[r²SCAN] beta-PbO2 (P42/mnm): computed band gap with SOC = 0.00 eV [observed: optical gap 1.7 eV (β)]
[r²SCAN and HSE06] Cu2SrBaO4 (No. 38): static dielectric constant ε_0 = 13.3
[r²SCAN] ZnSrOSe (No. 186) (remark: signs depend on the cell's orientation): ionic contribution to the Pockels coefficient r33 = 1.68 pm/V, ionic contribution to the Pockels coefficient r51 = 0.42 pm/V, ionic contribution to the Pockels coefficient r13 = 0.25 pm/V
[r²SCAN] Ho2Na2B2TeO10 (No. 14), temperature: 600 K: third-order force as a percentage of the second-order force for classical thermal displacements = 20, percentage contribution of four-phonon processes to the scattering of heat-carrying phonons = 15, coherences' conductivity κ_C as a percentage of total lattice thermal conductivity = 26